{"compound": "platinum dialuminide", "space_group": "Fm-3m", "system": "dissolved Ti, chemical-potential range limited by precipitation of the pure elements or by vacancies forming spontaneously, without other compounds as competing phases", "method": "PBEsol on r2SCAN geometries", "remark": "the same calculation in r2SCAN missed its lab check", "Q (V_Al mechanism, equilibrium, Pt-rich, from the most stable site) [eV]": 2.20, "equilibrium activation energy for diffusion by the Al vacancy mechanism, relative to its most stable site (Al-rich limit) [eV]": 3.49}